DFT results

compound & system & functional & remark & result \\
\hline
attack of H$_2$O$_2$ on the oxidized germanium nitride surface model GeF$_3$-NHGe(OH)$_3$ in water that cleaves Ge–N and leaves O–O intact & 3 further explicit waters, etchant at 1 mol/L, an alternative to the lowest path found, associative path & LC-ωPBE-D3(BJ)/SMD//B3LYP-D4 & this method missed its lab check; rough, as a constrained structure stands in for a saddle & activation free energy at 25 °C (largest rise from the reactants or any earlier minimum) 55.0 kJ mol⁻¹ \\
B–N bond breaking in the BN model cluster B(NH$_2$)$_2$–NHB(NH$_2$)$_2$ by OH⁻ in water & 3 further explicit waters, etchant at 1 mol/L, associative path & PBE0-D3(BJ)/SMD//B3LYP-D4 & this method missed its lab check & activation free energy at 25 °C (largest rise from the reactants or any earlier minimum) 99.0 kJ mol⁻¹; log10 of the Eyring rate constant per bond (s⁻¹) at 25 °C and 1 M etchant -4.6 \\